{"formula": "Na3(N3)2F", "sg": "P-3m1, No. 164", "xc": "HSE06", "atomic volume [Å3/atom]": 14.0}
{"formula": "Li2In3", "sg": "P4/mmm, No. 123", "xc": "r2SCAN", "atomic volume [Å3/atom]": 21.1}